Simulation summary

Calculations on a Ga atom (with a share of the trapped electrons; neighbours O at 1.91, 1.96 and 1.99 Å; nearest metal Ga at 2.80 Å; 1.75 Å from the defect) at an O vacancy (charge 0; the missing O was bonded to 2 Ga and 2 Zn; nearest metals Ga at 1.5 Å, Ga at 1.7 Å, Zn at 2.5 Å, Zn at 2.6 Å and Ga at 3.3 Å) in amorphous gallium-zinc oxide (5:1 Ga:Zn) with HSE06 on r2SCAN geometries (remark: such values missed their lab check; a learned potential made the glass) yield a quadrupole coupling C_Q of ⁷¹Ga of -26.0 MHz and a field-gradient asymmetry η of 0.57.

Calculations on a Ga atom (bonded to 5 O; 3.61 Å from the defect) at an O vacancy (charge +2; the missing O was bonded to 2 In and 1 Zn; nearest metals In at 2.1 Å, In at 2.4 Å, Zn at 2.7 Å, Ga at 3.1 Å and Zn at 3.4 Å) in amorphous 2:1:2 indium-gallium-zinc oxide with r²SCAN (remark: such values missed their lab check; a learned potential made the glass) yield a quadrupole coupling C_Q of ⁷¹Ga of -16.6 MHz and a field-gradient asymmetry η of 0.60.

With r²SCAN, we obtain for a Ga atom (bonded to 4 O; 3.63 Å from the defect) at interstitial H (charge -1; as H on metal; nearest metals In at 1.8 Å, In at 2.8 Å, Ga at 3.0 Å, Zn at 3.2 Å and In at 3.3 Å) in underdense amorphous InGaZnO₄ of density 5.24 g/cm³ (remark: such values missed their lab check; a learned potential made the glass; usually not the lowest form at this charge; includes a lasting rearrangement of the glass) a quadrupole coupling C_Q of ⁷¹Ga of -13.7 MHz and a field-gradient asymmetry η of 0.71.

With HSE06 on r2SCAN geometries, we obtain for a Ga atom (bonded to 5 O at 1.84 to 2.13 Å) in amorphous In-Ga oxide (In:Ga = 1:2) (defect-free, quenched sample 1) (remark: such values missed their lab check; a learned potential made the glass) a quadrupole coupling C_Q of ⁷¹Ga of -17.1 MHz.

Calculations on a Ga atom (bonded to 5 O; 2.52 Å from the defect) at an O vacancy holding two H (charge +2; as one H on metal and a hydroxyl; the missing O was bonded to 3 Ga; nearest metals Ga at 1.8 Å, Ga at 1.9 Å, Ga at 2.2 Å, Ga at 2.8 Å and Ga at 2.9 Å) in amorphous form of Ga₂O₃ with LAK on r2SCAN geometries (remark: such values missed their lab check; a learned potential made the glass) yield a quadrupole coupling C_Q of ⁷¹Ga of 10.5 MHz.

With r²SCAN, we obtain for a Ga atom (bonded to 5 O; 2.52 Å from the defect) at interstitial H (charge +1; as a hydroxyl; nearest metals Ga at 2.4 Å, Ga at 2.5 Å, In at 2.5 Å, In at 2.6 Å and Ga at 3.1 Å) in amorphous indium-gallium oxide (1:1 In:Ga) (remark: such values missed their lab check; a learned potential made the glass) a quadrupole coupling C_Q of ⁷¹Ga of 20.4 MHz and a field-gradient asymmetry η of 0.46.

Calculations on a Ga atom (with a share of the trapped electrons; neighbours O at 1.83, 1.85 and 1.87 Å; nearest metal Ga at 2.56 Å; 1.56 Å from the defect) at an O vacancy (charge 0; the missing O was bonded to 1 In and 2 Ga; nearest metals Ga at 1.5 Å, Ga at 1.6 Å, In at 2.3 Å, Zn at 3.1 Å and Ga at 3.4 Å) in amorphous 1:1:2 indium-gallium-zinc oxide with HSE06 on r2SCAN geometries (remark: such values missed their lab check; a learned potential made the glass; the sign means little, as η is near 1) yield a quadrupole coupling C_Q of ⁷¹Ga of 8.6 MHz and a field-gradient asymmetry η of 0.97.

Calculations on a Ga atom (bonded to 4 O at 1.84 to 1.90 Å) in amorphous indium-gallium oxide (1:5 In:Ga) (pristine structure from quench run 2) with r2SCAN with semicore states (remark: such values missed their lab check; a learned potential made the glass) yield a quadrupole coupling C_Q of ⁷¹Ga of 16.2 MHz.

Calculations on a Ga atom (bonded to 4 O; 2.57 Å from the defect) at interstitial H (charge +1; as a hydroxyl; nearest metals Ga at 2.3 Å, Ga at 2.5 Å, Ga at 2.6 Å, In at 2.7 Å and In at 3.5 Å) in amorphous 2:2:1 indium-gallium-zinc oxide with LAK on r2SCAN geometries (remark: such values missed their lab check; a learned potential made the glass; includes a lasting rearrangement of the glass) yield a quadrupole coupling C_Q of ⁷¹Ga of 18.1 MHz.

Calculations on a Ga atom (bonded to 5 O at 1.83 to 2.00 Å) in amorphous 1:3:2 indium-gallium-zinc oxide (pristine structure from quench run 3) with HSE06 on r2SCAN geometries (remark: such values missed their lab check; a learned potential made the glass) yield a quadrupole coupling C_Q of ⁷¹Ga of -11.9 MHz.

With HSE06 on r2SCAN geometries, we obtain for a Ga atom (bonded to 4 O; 2.88 Å from the defect) at interstitial H (charge +1; as a hydroxyl; nearest metals Zn at 2.4 Å, Zn at 2.5 Å, Zn at 2.7 Å, Ga at 2.9 Å and In at 2.9 Å) in amorphous 1:3:6 indium-gallium-zinc oxide (remark: such values missed their lab check; a learned potential made the glass; the sign means little, as η is near 1) a quadrupole coupling C_Q of ⁷¹Ga of -17.5 MHz.

With r²SCAN, we obtain for a Ga atom (bonded to 4 O at 1.82 to 1.85 Å) in amorphous 2:1:1 indium-gallium-zinc oxide (pristine structure from quench run 4) (remark: such values missed their lab check; a learned potential made the glass) a quadrupole coupling C_Q of ⁷¹Ga of -7.5 MHz and a field-gradient asymmetry η of 0.45.

With LAK on r2SCAN geometries, we obtain for a Ga atom (bonded to 4 O; 2.67 Å from the defect) at interstitial H (charge -1; as H on metal; nearest metals In at 1.8 Å, Ga at 2.3 Å, Ga at 2.7 Å, Zn at 2.8 Å and Zn at 3.0 Å) in amorphous 4:2:3 indium-gallium-zinc oxide (remark: such values missed their lab check; a learned potential made the glass; usually not the lowest form at this charge) a quadrupole coupling C_Q of ⁷¹Ga of -11.5 MHz.

Calculations on a Ga atom (bonded to 4 O; 3.18 Å from the defect) at an O vacancy (charge 0; the missing O was bonded to 1 In and 2 Ga; nearest metals In at 1.1 Å, Ga at 1.5 Å, Ga at 3.2 Å, Ga at 3.3 Å and Ga at 3.4 Å) in amorphous 1:4:1 indium-gallium-zinc oxide with HSE06 on r2SCAN geometries (remark: such values missed their lab check; a learned potential made the glass; includes a lasting rearrangement of the glass) yield a quadrupole coupling C_Q of ⁷¹Ga of 22.7 MHz.

With r²SCAN, we obtain for a Ga atom (with a share of the trapped electrons; neighbours O at 1.84, 1.86 and 1.99 Å; nearest metal Ga at 2.47 Å; 1.64 Å from the defect) at an O vacancy (charge 0; the missing O was bonded to 3 Ga; nearest metals Ga at 1.6 Å, Ga at 1.6 Å, Ga at 2.4 Å, Ga at 3.2 Å and Zn at 3.4 Å) in amorphous 1:2:1 indium-gallium-zinc oxide (remark: such values missed their lab check; a learned potential made the glass) a quadrupole coupling C_Q of ⁷¹Ga of 23.3 MHz and a field-gradient asymmetry η of 0.48.

Calculations on a Ga atom (bonded to 4 O; 3.14 Å from the defect) at an O vacancy holding one H (charge +1; as H on metal; the missing O was bonded to 2 In and 2 Zn; nearest metals Zn at 1.8 Å, In at 2.2 Å, Zn at 2.6 Å, In at 3.1 Å and Ga at 3.1 Å) in amorphous 3:1:1 indium-gallium-zinc oxide with LAK on r2SCAN geometries (remark: such values missed their lab check; a learned potential made the glass) yield a quadrupole coupling C_Q of ⁷¹Ga of 8.9 MHz.